{"compound": "copper zinc oxide Cu₂ZnO₄", "space_group": "I4₁/amd", "system": "(110) plane strained biaxially by +2%", "method": "r2SCAN meta-GGA", "calculated band-gap energy [eV]": 0.61}